Computed values

We ran PBEsol on AgAu<sub>2</sub>Cu<sub>2</sub>Ni<sub>4</sub> [Cm, monoclinic] and found that its magnetic moment per atom is 0.10 Bohr magnetons per atom.

When a (100)-oriented Fe<sub>2</sub>Ni<sub>3</sub>Pt<sub>2</sub> surface [C2/m, monoclinic] (slab thickness = 8.1 Å) is calculated with PBEsol, the magnetic moment per atom is 1.23 Bohr magnetons per atom.

We ran PBEsol on the (100) surface of Co2PtNi3Al6 [P2/m] (12.2 Å film) and found that its magnetic moment per atom is 0.04 Bohr magnetons per atom.

We ran vdW-DF-cx on O<sub>4</sub>Rb<sub>4</sub>Rh [C2/m, monoclinic] and found that its magnetic moment per atom is 0.33 Bohr magnetons per atom.

We ran PBEsol+D4 on a (11-20)-oriented Li<sub>2</sub>N<sub>2</sub>U surface [P-3m1, trigonal] (slab thickness = 3.4 Å) and found that its magnetic moment per atom is 0.36 Bohr magnetons per atom.

We ran PBEsol on YVGe [P4/nmm] and found that its magnetic moment per atom is 0.17 Bohr magnetons per atom.

We ran PBEsol on a (101)-oriented Co<sub>2</sub>Ni<sub>4</sub>Zr surface [I4/mmm, tetragonal] (slab thickness = 3.7 Å) and found that its magnetic moment per atom is 0.61 Bohr magnetons per atom.

When BaLaNiO<sub>6</sub>Ru [I-4, tetragonal] is calculated with HSE06, the magnetic moment per atom is 0.50 Bohr magnetons per atom.

When the (001) surface of Co3PtNi2 [I41/amd] (21.0 Å film) is calculated with r2SCAN, the magnetic moment per atom is 1.29 Bohr magnetons per atom.

We ran PBEsol on a (100)-oriented AsPU surface [P4/nmm, tetragonal] (slab thickness = 5.7 Å) and found that its magnetic moment per atom is 0.44 Bohr magnetons per atom.

We ran PBEsol on a (110)-oriented CrFeSiV surface [F-43m, cubic] (slab thickness = 4.0 Å) (remark: doubtful) and found that its magnetic moment per atom is 0.60 Bohr magnetons per atom.

We ran HSE06 on a (10-10)-oriented Co<sub>3</sub>Ru surface [P-3m1, trigonal] (slab thickness = 4.4 Å) and found that its magnetic moment per atom is 1.47 Bohr magnetons per atom.